{"compound": "m-ZrO₂", "system": "pair made of a F interstitial defect and a H interstitial defect (Fᵢ–Hᵢ), charge -1, spin 1/2, about C1 symmetry, nucleus: Zr with 7 O at 2.06 to 2.23 Å, 3.42 Å from the atom with the most spin", "method": "HSE", "remark": "hardly checked against measurements for such a metal; this charge is never the stable one; the orbital term is left out, and may be large; the isotropic part lacks core polarization", "anisotropic component (A∥ − A_iso)/2 of the ⁹¹Zr hyperfine tensor [MHz]": 0.93}